Computed values

compound & system & method & remark & energy of the substitutional Ta above the most stable state of Ta there [eV] & energy of the pair of substitutional Ta and a vacancy on Rh sites above the most stable state of Ta there [eV] \\
\hline
interfacial diffusion of Ta at the Rh(111)/α-quartz SiO$_2$(0001) coincidence interface with O termination & 13:4 heterointerface supercell, azimuthal angle 13.9°, misfit strain of -1.5% and -1.5% accommodated in SiO$_2$ & RPBE & the same calculation in r2SCAN missed its lab check; an idealized interface & 0.00 & 0.89 \\